Computed values

Within DFT-HSE06, trigonal AlIn5P5As [P3m1, trigonal] is found to have a calculated smallest direct gap of 1.334 eV.
tetragonal Pb4CdS5 [I4/mmm, tetragonal] (uniaxially strained by -2% along [100]) was studied in GW (G₀W₀@HSE06), where its calculated smallest direct gap equals 1.358 eV.
La3NbO7 [Pnma] (+1.2% biaxial strain in the (100) plane) was studied in GW (G₀W₀@r2SCAN), where its calculated smallest direct gap equals 4.809 eV.
trigonal BiCaPO6 [P312, trigonal] was studied in LMBJ, where its calculated smallest direct gap equals 3.149 eV.